With HSE06, we obtain for a two-dimensional structure of WSeTe (two layers, turned 180°, Te over W) (remark: doubtful) a conduction band minimum below the vacuum level of 4.4 eV.

With PBEsol+D3(BJ), we obtain for a two-dimensional structure of calcium chloride (CaCl$_2$) a conduction band minimum below the vacuum level of 2.5 eV.

With HSE06@PBE, we obtain for a two-dimensional structure of tungsten diselenide (WSe$_2$) (two layers, parallel, Se over W) (remark: doubtful) a conduction band minimum below the vacuum level of 3.4 eV.

Calculations on a two-dimensional structure of molybdenum ditelluride (MoTe$_2$) (two layers, turned 180°, Te over Te) with rev-vdW-DF2 yield a conduction band minimum below the vacuum level of 4.0 eV.

With vdW-DF-cx, we obtain for a sheet of WSSe (two layers, parallel, S over W) (remark: doubtful) a conduction band minimum below the vacuum level of 3.4 eV.

With r2SCAN+rVV10, we obtain for a sheet of Ga2TeSe (two layers, turned 180°, Te over Ga) (remark: doubtful) a conduction band minimum below the vacuum level of 4.5 eV.

Calculations on a sheet of SbBiSeTe2 (two layers, turned 180°, Te over Se) with PBEsol+D3 (remark: doubtful) yield a conduction band minimum below the vacuum level of 4.4 eV.

Calculations on a two-dimensional structure of InGaS$_2$ (two layers, turned 180°, S over In) with BLYP+D3 (remark: doubtful) yield a conduction band minimum below the vacuum level of 4.4 eV.

With LDA, we obtain for a sheet of Al2TeSe (two layers, parallel, Se over Te) (remark: doubtful) a conduction band minimum below the vacuum level of 3.7 eV.

With LDA, we obtain for a two-dimensional structure of lead diiodide (PbI$_2$) a conduction band minimum below the vacuum level of 4.0 eV.

Calculations on a two-dimensional structure of magnesium iodide (MgI$_2$) (two layers, parallel, I over I) with PBE+D3(BJ) yield a conduction band minimum below the vacuum level of 2.8 eV.

With HSE06, we obtain for a 2D form of GeBiSbTe4 (remark: doubtful) a conduction band minimum below the vacuum level of 4.8 eV.

Calculations on a two-dimensional structure of bismuth triselenide (Bi$_2$Se$_3$) (two layers, parallel, Se over Se) with HSE06 yield a conduction band minimum below the vacuum level of 4.9 eV.

Calculations on a two-dimensional structure of stannic oxide (SnO$_2$) (two layers, parallel, O over O) with PBEsol yield a conduction band minimum below the vacuum level of 6.0 eV.

Calculations on a two-dimensional structure of InSbTe$_3$ (two layers, turned 180°, Te over a deeper Te) with PBE+D3 (remark: doubtful) yield a conduction band minimum below the vacuum level of 4.3 eV.

With HSEsol, we obtain for a two-dimensional structure of gallium(II) sulfide (GaS) a conduction band minimum below the vacuum level of 3.6 eV.

With PBE+D3(BJ), we obtain for a two-dimensional structure of tungsten disulphide (WS$_2$) (two layers, parallel, S over S) a conduction band minimum below the vacuum level of 3.8 eV.

With HSE06, we obtain for a sheet of ScBiSe2Te (remark: doubtful) a conduction band minimum below the vacuum level of 4.6 eV.

Calculations on a two-dimensional structure of indium monotelluride (InTe) with r2SCAN+D3(BJ) yield a conduction band minimum below the vacuum level of 3.7 eV.

Calculations on a two-dimensional structure of bismuth(III) telluride (Bi$_2$Te$_3$) (two layers, turned 180°, Te over Bi) with PBE+D3(BJ) (remark: doubtful) yield a conduction band minimum below the vacuum level of 4.4 eV.

With HSE06@PBE, we obtain for a two-dimensional structure of SnSb$_2$Te$_4$ (two layers, turned 180°, Te over Te) a conduction band minimum below the vacuum level of 4.1 eV.

Calculations on a two-dimensional structure of molybdenum diselenide (MoSe$_2$) (two layers, turned 180°, Se over a hollow) with PBEsol yield a conduction band minimum below the vacuum level of 4.0 eV.

With PBE+D3(BJ), we obtain for a sheet of InGaSe2 (two layers, parallel, Se over Ga) (remark: doubtful) a conduction band minimum below the vacuum level of 4.4 eV.

With vdW-DF, we obtain for a two-dimensional structure of MoSeTe (two layers, turned 180°, Te over Se) (remark: doubtful) a conduction band minimum below the vacuum level of 5.4 eV.